When an ordered monolayer of the thiol C10H5F17S (R-SH → RS* + ½ H2, R = 1H,1H,2H,2H-perfluorodecyl) on bare (110)-oriented tantalum surface (areal density 2.61 nm⁻², 1-molecule supercell) is calculated with rev-vdW-DF2 (remark: this kind of calculation missed its lab check; such tilts were far too large), the chain tilt θt away from the perpendicular to the surface is 54 °.
When an unsupported (101) nanosheet comprising 6 cationic layers of t-HfO2 (P42/nmc) (indexed on a 3.6 × 3.6 × 5.2 Å cell, bare, doped with 1 Nb for Hf and 1 N for O per 45 Å² cell, dopants in the second cation layer) is calculated with LDA on r²SCAN+rVV10 geometries (remark: the same calculation in r2SCAN+rVV10 missed its lab check; the doped film is only metastable; the doped film is only metastable with the dopants in the middle), the segregation energy from the film's middle (negative if favorable) is -0.097 eV per Nb.